DFT results

## Na2CuSbS4 (space group Amm2), -3% biaxial strain in the (001) plane
DFT-r2SCAN results
mean in-plane stress (negative in compression): -1.401 GPa